Computed values

Within PBEsol, Nb_Mo (site 1 of 2) in CaMo2O8Pb in I-4, tetragonal (sublattice concentration 1/4) is found to have a lattice constant a of 5.296 Å, a c-axis lattice parameter of 11.37 Å, a doped-site bond distance d_avg, averaged over the 4 nearest neighbours of 1.866 Å and a volumetric strain based on volume per atom of -3.508 %.

Ta_Nb in potassium hexachloroniobate(V) in P2_1, monoclinic (sublattice concentration 1/4) was studied in PBE+D3(BJ), where its lattice constant a equals 6.738 Å, its b-axis length equals 10.24 Å, its c-axis lattice parameter equals 6.738 Å, its doped-site bond distance d_avg, averaged over the 6 nearest neighbours equals 2.366 Å and its volumetric strain based on volume per atom equals 0.215 %.